Calculated properties

| formula | symmetry | case | method | V/N [A^3/atom] |
|---|---|---|---|---|
| Ga₂Rh₂Ge | No. 164 | - | SevenNet-0 (machine-learned potential) | 16.1 |
| V₃Li₂NaO₆ | No. 8 | - | DFT-PBEsol | 8.6 |
| CoTiSi | No. 129 | at 10 gigapascals | DFT (LDA) | 12.1 |
| ordered Ba₁.₅Sr₀.₅ZnAsSb | No. 6 | - | DFT-HSE06 | 34.5 |